Simulation summary

[DFT (PBEsol)] La2Ru4ZnSn3 (space group P-4m2): min. optical phonon freq. at Γ (imag. as negative) = -50.99 cm^-1
[HSE06 hybrid DFT] Ta2Co3Cu (space group R-3m), +6.75% shear strain between [0001] and [1-100]: min. optical phonon freq. at Γ (imag. as negative) = -56.42 cm^-1
[r2SCAN meta-GGA] CuNbO3 (space group No. 12), +2% biaxial strain in the (001) plane: min. optical phonon freq. at Γ (imag. as negative) = 34.65 cm^-1
[DFT (PBEsol)] ScHfP2 (space group No. 123): min. optical phonon freq. at Γ (imag. as negative) = 123.0 cm^-1, ρab (phonon-limited, 300 K) = 16.36 μΩ cm, phonon-limited resistivity along the c axis at 300 K = 13.65 μΩ cm, electron-phonon coupling strength λ = 0.345, electron mean free path (EMFP) at 300 K = 8.812 nm